Calculated properties

Within r2SCAN, antipolar o-Hf$_{0.5}$Zr$_{0.5}$O$_2$ (Pbca) with Ti substituted at 6.25% of the cation sites (clamped to the polar phase's (001) plane at 0% biaxial strain, in its own lowest orientation, one quasi-random Hf15Zr15Ti2O64 cell) (remark: not checked against measurements) is found to have an energy difference from the polar Pca2_1 film, E − E$_{film}$(Pca2_1) of -6.2 meV per formula unit. antipolar orthorhombic (Pbca) HfO2 (clamped to the polar phase's (011) plane at -3% biaxial strain, in its own lowest orientation) was studied in PBEsol (remark: not checked against measurements), where its energy difference from the polar Pca2_1 film, E − E$_{film}$(Pca2_1) equals -20.4 meV per formula unit. vacancy-compensated Ba-doped Pca2₁ HfO$_2$, Ba on 3.12% of cation sites and vacancies on 1.56% of O sites (clamped to the polar phase's (001) plane at -2% biaxial strain, in its own lowest orientation, one quasi-random Hf31BaO63 cell) was studied in HSE06 on r²SCAN+rVV10 geometries (remark: not checked against measurements), where its energy difference from the polar Pca2_1 film, E − E$_{film}$(Pca2_1) equals -33.5 meV per formula unit. Within PBEsol, monoclinic (P21/c) HfO2 with Mg on 3.12% of the cation sites and compensating vacancies on 1.56% of the O sites (clamped to the polar phase's (001) plane at +1% biaxial strain, in its own lowest orientation, one quasi-random Hf31MgO63 cell) (remark: not checked against measurements) is found to have an energy difference from the polar Pca2_1 film, E − E$_{film}$(Pca2_1) of -57.7 meV per formula unit. vacancy-compensated Al-doped Pca2₁ HfO$_2$, Al on 6.25% of cation sites and vacancies on 1.56% of O sites (clamped to the polar phase's (001) plane at -2% biaxial strain, in its own lowest orientation, one quasi-random Hf30Al2O63 cell) was studied in PBEsol (remark: not checked against measurements), where its energy difference from the polar Pca2_1 film, E − E$_{film}$(Pca2_1) equals -18.2 meV per formula unit. Sc-doped monoclinic Hf$_{0.5}$Zr$_{0.5}$O$_2$ (P21/c) with Sc on 6.25% of cation sites and charge-compensating vacancies on 1.56% of O sites (clamped to the polar phase's (001) plane at -2% biaxial strain, in its own lowest orientation, one quasi-random Hf15Zr15Sc2O63 cell) was studied in r²SCAN+rVV10 (remark: not checked against measurements), where its energy difference from the polar Pca2_1 film, E − E$_{film}$(Pca2_1) equals -28.2 meV per formula unit. vacancy-compensated La-doped Pca2₁ Hf$_{0.5}$Zr$_{0.5}$O$_2$, La on 6.25% of cation sites and vacancies on 1.56% of O sites (clamped to the polar phase's (111) plane at -1% biaxial strain, in its own lowest orientation, one quasi-random Hf15Zr15La2O63 cell) was studied in HSE06 on r²SCAN+rVV10 geometries (remark: not checked against measurements), where its energy difference from the polar Pca2_1 film, E − E$_{film}$(Pca2_1) equals -0.2 meV per formula unit. monoclinic (P21/c) ZrO2 with Ge on 6.25% of the cation sites (clamped to the polar phase's (001) plane at -3% biaxial strain, in its own lowest orientation, one quasi-random Zr30Ge2O64 cell) was studied in r²SCAN+rVV10 (remark: not checked against measurements), where its energy difference from the polar Pca2_1 film, E − E$_{film}$(Pca2_1) equals -39.0 meV per formula unit. polar orthorhombic (Pca21) ZrO2 with Sc on 6.25% of the cation sites and compensating vacancies on 1.56% of the O sites (clamped to the polar phase's (001) plane at +2% biaxial strain, in its own lowest orientation, one quasi-random Zr30Sc2O63 cell) was studied in r2SCAN (remark: not checked against measurements), where its energy difference from the polar Pca2_1 film, E − E$_{film}$(Pca2_1) equals -13.6 meV per formula unit. Ti-substituted ZrO$_2$ (monoclinic, P21/c) with a Ti cation fraction of 6.25% (clamped to the polar phase's (111) plane at 0% biaxial strain, in its own lowest orientation, one quasi-random Zr30Ti2O64 cell) was studied in r2SCAN (remark: not checked against measurements; the monoclinic phase is strongly distorted), where its energy difference from the polar Pca2_1 film, E − E$_{film}$(Pca2_1) equals 10.8 meV per formula unit. antipolar orthorhombic (Pbca) ZrO2 with Ba on 3.12% of the cation sites and compensating vacancies on 1.56% of the O sites (clamped to the polar phase's (001) plane at +1% biaxial strain, in its own lowest orientation, one quasi-random Zr31BaO63 cell) was studied in r²SCAN+rVV10 (remark: not checked against measurements), where its energy difference from the polar Pca2_1 film, E − E$_{film}$(Pca2_1) equals -18.7 meV per formula unit. Within LDA, vacancy-compensated Ca-doped Pca2₁ ZrO$_2$, Ca on 3.12% of cation sites and vacancies on 1.56% of O sites (clamped to the polar phase's (001) plane at -2% biaxial strain, in its own lowest orientation, one quasi-random Zr31CaO63 cell) (remark: not checked against measurements) is found to have an energy difference from the polar Pca2_1 film, E − E$_{film}$(Pca2_1) of -25.2 meV per formula unit. Ce-doped polar orthorhombic HfO$_2$ (Pca2₁) with Ce on 6.25% of cation sites (clamped to the polar phase's (001) plane at +2% biaxial strain, in its own lowest orientation, one quasi-random Hf30Ce2O64 cell) was studied in PBEsol (remark: not checked against measurements), where its energy difference from the polar Pca2_1 film, E − E$_{film}$(Pca2_1) equals -11.8 meV per formula unit. Ce-substituted Hf$_{0.5}$Zr$_{0.5}$O$_2$ (monoclinic, P21/c) with a Ce cation fraction of 6.25% (clamped to the polar phase's (001) plane at +2% biaxial strain, in its own lowest orientation, one quasi-random Hf15Zr15Ce2O64 cell) was studied in r2SCAN (remark: not checked against measurements), where its energy difference from the polar Pca2_1 film, E − E$_{film}$(Pca2_1) equals -73.2 meV per formula unit. vacancy-compensated Sr-doped Pca2₁ ZrO$_2$, Sr on 3.12% of cation sites and vacancies on 1.56% of O sites (clamped to the polar phase's (001) plane at +1% biaxial strain, in its own lowest orientation, one quasi-random Zr31SrO63 cell) was studied in LDA (remark: not checked against measurements), where its energy difference from the polar Pca2_1 film, E − E$_{film}$(Pca2_1) equals -5.0 meV per formula unit. Within PBEsol, polar orthorhombic (Pca21) Hf0.5Zr0.5O2 (clamped to the polar phase's (111) plane at +1% biaxial strain, in its own lowest orientation, one quasi-random Hf16Zr16O64 cell) (remark: not checked against measurements) is found to have an energy difference from the polar Pca2_1 film, E − E$_{film}$(Pca2_1) of 0.0 meV per formula unit. Within LDA, antipolar Pbca-Hf$_{0.5}$Zr$_{0.5}$O$_2$ with 6.25% of the host cations replaced by yttrium and 1.56% of the oxygen sites left vacant to compensate (clamped to the polar phase's (111) plane at -1% biaxial strain, in its own lowest orientation, one quasi-random Hf15Zr15Y2O63 cell) (remark: not checked against measurements) is found to have an energy difference from the polar Pca2_1 film, E − E$_{film}$(Pca2_1) of -12.0 meV per formula unit. antipolar Pbca-Hf$_{0.5}$Zr$_{0.5}$O$_2$ with 6.25% of the host cations replaced by gadolinium and 1.56% of the oxygen sites left vacant to compensate (clamped to the polar phase's (111) plane at +1% biaxial strain, in its own lowest orientation, one quasi-random Hf15Zr15Gd2O63 cell) was studied in HSE06 on r²SCAN+rVV10 geometries (remark: not checked against measurements), where its energy difference from the polar Pca2_1 film, E − E$_{film}$(Pca2_1) equals -5.1 meV per formula unit. Within HSE06 on r²SCAN+rVV10 geometries, Si-doped polar orthorhombic HfO$_2$ (Pca2₁) with Si on 6.25% of cation sites (clamped to the polar phase's (111) plane at -1% biaxial strain, in its own lowest orientation, one quasi-random Hf30Si2O64 cell) (remark: not checked against measurements) is found to have an energy difference from the polar Pca2_1 film, E − E$_{film}$(Pca2_1) of 0.0 meV per formula unit. tetragonal P42/nmc ZrO$_2$ with Gd substituting 6.25% of the cation sites and charge-compensating vacancies on 1.56% of the O sites (clamped to the polar phase's (111) plane at 0% biaxial strain, in its own lowest orientation, one quasi-random Zr30Gd2O63 cell) was studied in PBEsol (remark: the same calculation in r2SCAN+rVV10 missed its lab check), where its energy difference from the polar Pca2_1 film, E − E$_{film}$(Pca2_1) equals 0.1 meV per formula unit. vacancy-compensated Ca-doped Pca2₁ Hf$_{0.5}$Zr$_{0.5}$O$_2$, Ca on 3.12% of cation sites and vacancies on 1.56% of O sites (clamped to the polar phase's (111) plane at +3% biaxial strain, in its own lowest orientation, one quasi-random Zr16Hf15CaO63 cell) was studied in PBEsol (remark: not checked against measurements), where its energy difference from the polar Pca2_1 film, E − E$_{film}$(Pca2_1) equals 0.0 meV per formula unit. tetragonal (P42/nmc) ZrO2 with Si on 6.25% of the cation sites (clamped to the polar phase's (111) plane at -1% biaxial strain, in its own lowest orientation, one quasi-random Zr30Si2O64 cell) was studied in LDA (remark: the same calculation in r2SCAN+rVV10 missed its lab check), where its energy difference from the polar Pca2_1 film, E − E$_{film}$(Pca2_1) equals -50.7 meV per formula unit.